At the DFT-r2SCAN level, O-vacancy defect near the interface of an amorphous SiO2 film on amorphous InGaZnO4 (model #2) (2.1 Å into the amorphous InGaZnO4 from interface 2, total charge +2, reaction: H in the O vacancy + H on a nearby anion → the vacancy + H2) (remark: one path at one site in one model; not checked against measurements) shows a forward reaction barrier of 0.91 eV, a reverse barrier of 0.04 eV and a reaction energy of 0.87 eV.
According to DFT-HSE06, a threefold-coordinated Si atom with one dangling bond and three Si neighbours, near the interface between SiO2 and Si(001) (0.7 Å into the Si from interface 2, total charge 0, reaction: Si• + H2 → Si-H + H) (remark: one path at one site in one model; the released atom ends up bonded, not free; an end point may not be fully relaxed; more than one step, with one saddle converged; this method missed its lab check) has a forward reaction barrier of 1.18 eV.
At the DFT-HSE06 level, a Si dangling bond (backed by two Si and one Ge, a model of the Pb1 centre) near the interface of SiO2 on Si0.5Ge0.5(001) strained to Si (1.0 Å into the Si0.5Ge0.5 from interface 1, total charge 0, reaction: Si• + H2 → Si-H + H) (remark: one path at one site in one model; this method missed its lab check) shows a forward reaction barrier of 1.22 eV, a reverse barrier of 0.15 eV and a reaction energy of 1.06 eV.
At the DFT-HSE06 level, an O vacancy near the interface of amorphous Al2O3 on cubic bixbyite In2O3(001) (7.3 Å into the bixbyite In2O3 from interface 1, total charge +2, reaction: H in the O vacancy + H on a nearby anion → the vacancy + H2) (remark: one path at one site in one model; may include a change elsewhere in the stack; not checked against measurements) shows a forward reaction barrier of 0.80 eV, a reverse barrier of 0.07 eV and a reaction energy of 0.73 eV.
According to DFT-HSE06, regular network O atom close to the interface of amorphous HfO2 on amorphous In3GaZn2O8 (2.0 Å into the amorphous HfO2 from interface 1, total charge +1, reaction: O-H → H on another O, sought towards the channel's middle) (remark: one path at one site in one model; a higher saddle may be missing; more than one step, with one saddle converged; not checked against measurements) has a forward reaction barrier of 1.17 eV.
According to HISS, an O vacancy near the interface of amorphous Al2O3 on amorphous InGaZnO4 (2.5 Å into the amorphous InGaZnO4 from interface 2, total charge +1, reaction: H in the O vacancy → the vacancy + H on a nearby anion) (remark: one path at one site in one model; a doubtful saddle; an end point may not be fully relaxed; may include a change elsewhere in the stack; no saddle lies above both ends; more than one step, with one saddle converged; the path dips below its start; not checked against measurements) has a forward reaction barrier of 1.22 eV.
At the DFT-HSE06 level, near-interface trivalent silicon (two Si back bonds, one O back bond), Al2O3 on Si(001) (0.6 Å into the Si from interface 2, the lower (001) face of Si against Al2O3, total charge 0, reaction: Si• + H2 → Si-H + H) (remark: one path at one site in one model; the released atom ends up bonded, not free; this method missed its lab check) shows a forward reaction barrier of 0.93 eV.
At the LC-ωPBE level, a Ge dangling bond (backed by two Si and one Ge) near the interface of SiO2 on relaxed Si0.25Ge0.75(001) (1.4 Å into the Si0.25Ge0.75 from interface 1, total charge 0, reaction: Ge• + H2O → Ge-OH + H) (remark: one path at one site in one model; the released atom ends up bonded, not free; not checked against measurements) shows a forward reaction barrier of 1.66 eV, a reverse barrier of 1.14 eV and a reaction energy of 0.52 eV.
At the DFT-HSE06 level, a Si dangling bond (backed by three Si, a centre of the Pb family) near the interface of HfO2-on-SiO2 double layer on Si(110) (0.7 Å into the Si from interface 1, the upper (110) face of Si against SiO2, total charge 0, reaction: Si• + H2 → Si-H + H) (remark: one path at one site in one model; an end point may not be fully relaxed; this method missed its lab check) shows a forward reaction barrier of 1.01 eV, a reverse barrier of 0.06 eV and a reaction energy of 0.94 eV.
At the r2SCAN+rVV10 level, near-interfacial V_O in Si0.5Ge0.5(001)/SiO2/HfO2 (Si0.5Ge0.5 pseudomorphic to Si) (0.3 Å into the Si0.5Ge0.5 from interface 1, the upper (001) face of Si0.5Ge0.5 against SiO2, total charge 0, reaction: Si-Si + H2 → Si-H + H-Si) (remark: one path at one site in one model; not checked against measurements) shows a forward reaction barrier of 2.37 eV, a reverse barrier of 1.48 eV and a reaction energy of 0.89 eV.
At the HISS level, an O vacancy in the interfacial region of orthorhombic Hf0.5Zr0.5O2(100) on amorphous SiO2 (0.3 Å into the orthorhombic Hf0.5Zr0.5O2 from interface 1, total charge +1, reaction: H in the O vacancy → the vacancy + H on a nearby anion) (remark: one path at one site in one model; not checked against measurements) shows a forward reaction barrier of 1.49 eV, a reverse barrier of 0.90 eV and a reaction energy of 0.59 eV.
According to HISS, a regular O atom near the interface of amorphous Al2O3 on amorphous InGa3Zn2O8 (3.9 Å into the amorphous InGa3Zn2O8 from interface 2, total charge +1, reaction: O-H → H on another O, sought towards the channel's middle) (remark: one path at one site in one model; not checked against measurements) has a forward reaction barrier of 0.18 eV, a reverse barrier of 1.03 eV and a reaction energy of -0.85 eV.
According to r2SCAN+rVV10, a regular Hf-O bond near the interface of amorphous HfO2 on monolayer WS2 (2.2 Å into the amorphous HfO2 from interface 1, total charge 0, reaction: Hf-O + H2 → Hf-H + H-O) (remark: one path at one site in one model; not checked against measurements) has a forward reaction barrier of 0.60 eV, a reverse barrier of 0.15 eV and a reaction energy of 0.45 eV.
At the DFT-HSE06 level, V_O defect in the interface region of a-Al2O3 on a-InGaZn4O7 (2.6 Å into the amorphous InGaZn4O7 from interface 2, total charge +1, reaction: H in the O vacancy → the vacancy + H on a nearby anion) (remark: one path at one site in one model; not checked against measurements) shows a forward reaction barrier of 1.56 eV.
According to LC-ωPBE, a C dangling bond (backed by three Si, a C adatom on the hollow site) near the interface of SiO2 on the polar faces of 4H-SiC (model 4) (0.5 Å into the amorphous SiO2 from interface 1, the Si face, (0001), of 4H-SiC against SiO2, total charge 0, reaction: C• + H2 → C-H + H) (remark: one path at one site in one model; the released atom ends up bonded, not free; the same calculation in HSE06 missed its lab check) has a forward reaction barrier of 0.52 eV, a reverse barrier of 3.12 eV and a reaction energy of -2.60 eV.
According to DFT-r2SCAN, V_O defect in the interface region of a-Al2O3 on a-In3GaZn2O8 (0.6 Å into the amorphous In3GaZn2O8 from interface 2, total charge +2, reaction: H in the O vacancy + H on a nearby anion → the vacancy + H2) (remark: one path at one site in one model; a doubtful saddle; no saddle lies above both ends; the reactants have a lower arrangement; not checked against measurements) has a forward reaction barrier of 1.03 eV.